Simulation summary

crystal  space group  system  functional  remark  result
single adsorbed tantalum atom on (111)-oriented gold strained 1.5% in biaxial tension  -  -  DFT (PBEsol)  the same calculation in r2SCAN+rVV10 missed its lab check on metal adatoms; the adatom is metastable, as it's lower once it enters or rearranges the surface  adsorption energy from the free atom (negative if bound) -5.312 eV
GeSe with an amorphous structure  -  reaction Ge-Ge + H2 → Ge-H + H-Ge of one molecule with one Ge-Ge bond, at one 2.55 Å bond picked as typical, with the attacked Ge bonded to 2 Se and 2 Ge, and the leaving Ge to 3 Se and 1 Ge at angles of 105°, 115° and 132° to the bond  PBE0-D3(BJ) on r²SCAN+rVV10 geometries  barely checked against measurements; a learned potential made the glass; other bonds change too; probably about 0.2 eV too low, to judge by coupled cluster on molecules; a higher saddle may lie on the way  activation barrier (from the molecule's lowest state beside the bond) 1.34 eV
glassy InGaZnO4  -  Ga atom (with a share of the trapped electrons; neighbours O at 1.94, 1.95 and 1.97 Å; nearest metal Zn at 2.44 Å; 1.47 Å from the defect) at an O vacancy with one H 3.4 Å away (charge -1; as H on metal; the missing O was bonded to 3 In and 1 Ga; the metals nearest to the vacant site are Ga at 1.5 Å, Zn at 1.9 Å, Ga at 2.2 Å, Zn at 3.2 Å and Ga at 3.3 Å)  HSE06 ΔSCF on r²SCAN geometries  not checked against measurements; a learned potential made the glass; metals trap two of the electrons, and in HSE06 such forms are almost never as stable as charge +1; without the cell's charged background, about 0.2 eV higher per unit of positive charge  core-level Ga 2p binding-energy shift (relative to its element's mean in the defect-free film) -0.28 eV
monoclinic HfO2  P21/c  C on O's site next to La on Hf's site, charge -2, spin 1/2, on the O site with 4 Hf at a mean 2.20 Å, about C1 symmetry, nucleus: Hf with 6 O at 2.09 to 2.26 Å and 1 C at 2.20 Å, 2.2 Å from the atom with the most spin  PBEsol on HSE06 geometries  the isotropic part lacks core polarization  isotropic ¹⁷⁷Hf hyperfine coupling a -17.2 MHz; axial ¹⁷⁷Hf hyperfine coupling b (A∥ = a + 2b) 0.73 MHz
Al(C2H5)3 adsorbed on Al-terminated Al3Ta(110) precovered with 5.0 C2H5 per nm²  -  1.4 nm² cell  r²SCAN+rVV10//rev-vdW-DF2  the same calculation in rev-vdW-DF2 missed its lab check on clean surfaces; it may split as it lands  adsorption energy (negative if bound) -0.59 eV
amorphous gallium zinc oxide with an atomic Ga:Zn ratio of 1:1  -  O atom (bonded to 1 Ga and 2 Zn; 3.15 Å from the defect) at an O vacancy holding two H (charge 0; as two H on metals; the missing O was bonded to 1 Ga and 2 Zn; nearest metals Ga at 1.8 Å, Zn at 2.0 Å, Zn at 2.1 Å, Zn at 2.8 Å and Zn at 3.7 Å)  DFT (r2SCAN)  such values missed their lab check; a learned potential made the glass  quadrupole coupling C_Q of ¹⁷O 5.27 MHz; field-gradient asymmetry η 0.81
β-Ga2O3 (C2/m) with Ta on 4.17% of the Ga sites (1.6×10²¹ cm⁻³)  -  periodic array of neutral dopants, site beside 6 O, at the undoped r2SCAN lattice, site symmetry m, no spin-orbit coupling  HSE06 on r²SCAN geometries  not checked against measurements  calculated band gap of the undoped host 4.149 eV
HfZrO4  P2_1, no. 4  Ta_Hf center, an ordered alloy  hybrid DFT (HSE06)  -  distance from the Ta atom to its nearest neighbour, O (charge -5) 2.00 Å; displacement of the Ta atom from the lattice site (charge -5) 0.71 Å
the reaction CH3CH2I* → CH3CHI* + H* on Ru(0001) precovered with 9.8 CO per nm²  -  1.02 nm² cell  rev-vdW-DF2  this method missed its lab check on clean surfaces' barriers; further bonds break past the saddle  activation barrier from the adsorbed reactant 1.17 eV
otherwise bare GaN(10-10)  -  reaction Ga(CH3)3(g) + NH2* → NH(Ga(CH3)2)* + CH4(g) (exchange with a surface group; the two bonds swap partners) at a surface Ga atom, a neighbouring N bears H, 1.32 nm² cell  rev-vdW-DF2//r²SCAN+rVV10  not checked against measurements; a higher saddle may lie on the way; the saddle covers only a later part of the step; the saddle covers only part of the step  reverse barrier (from the adsorbed products) 0.33 eV
GaAs  -  Pt_Ga center, charge 0, spin 3/2, about Td symmetry, nucleus: As with 4 Ga at 2.45 to 2.46 Å, 10.12 Å from the atom with the most spin, mean of 12 alike  hybrid DFT (HSE06)  the ground state is unsure; the isotropic part lacks core polarization; in a test radical the isotropic part was over 25% off the all-electron value  isotropic ⁷⁵As hyperfine coupling a 3.75 MHz; axial ⁷⁵As hyperfine coupling b (A∥ = a + 2b) 0.70 MHz
polar orthorhombic ZrO2 whose cation sites are 12.5% Y and 6.25% Si, with 3.12% of the O sites vacant to compensate  -  stress-free, one quasi-random Zr26Y4Si2O62 cell  r²SCAN+rVV10  not checked against measurements  mean optical permittivity 4.76
Rh substituted for a single top-layer N atom at the (100) face of TiN  -  Rh relaxes off the site  r²SCAN+rVV10 on rescaled rev-vdW-DF2 geometries  the same calculation in rev-vdW-DF2 missed its lab check on pure metals  substitution energy (Rh taken from solid Rh, N returned to gaseous NH3 minus 3/2 H2) 2.42 eV; segregation energy (from the like site 4.3 Å deep, negative if this site is favored) -3.97 eV
2×1-reconstructed Si0.5Ge0.5(100) with one H on each dimer atom, modified by adding O at 19.6 per nm²  -  recoil ejection of OH from the surface, kick along the outward normal to the group OH as a whole, which has 1 O-Si bond to the surface and whose O lies 1.43 Å below the highest atom, 1.22 nm² cell at 0 K  r²SCAN molecular dynamics  not checked against measurements; the threshold for a recoil of one of its atoms alone could be quite different  threshold recoil energy 7.06 eV; ratio of the threshold recoil energy to the frozen-atom removal energy 1.20
3-atom manganese nucleus on the clean ZrN(100) surface  -  unreacted with the surface  DFT (PBEsol)  the same calculation in r2SCAN+rVV10 missed its lab check; its magnetic state differs between methods  energy of the heaped or upright form less the flat-lying form 0.21 eV
bare anatase TiO2(101)  -  O atom (bonded to C, and to Ti of the surface) of intact adsorbed acetone, coverage 0.86 per nm²  r²SCAN on r²SCAN+rVV10 geometries  -  Bader charge of O (ground state) -1.21 e; Bader charge of O (with the core hole, counting its charge) -0.71 e; adsorbate's gain of Bader electrons with the core hole (which overstates the charge transfer) 0.15